First-principles data

compound, system, theory, remark, initial-state In 1s binding-energy shift (relative to its element's mean in the defect-free film) [eV], initial-state In 1s binding-energy shift (relative to the same atom without the defect) [eV]
amorphous InGaZnO4, "In atom (bonded to 6 O; 3.37 Å from the defect) at an O vacancy (charge +2; the missing O was bonded to 1 In, 1 Ga and 1 Zn; nearest metals In at 2.1 Å, Ga at 2.3 Å, Zn at 2.4 Å, In at 3.0 Å and In at 3.4 Å)", DFT-r2SCAN, "not checked against measurements; a learned potential made the glass; without the cell's charged background, about 0.2 eV higher per unit of positive charge; with the core hole its sign may differ", 0.06, 0.25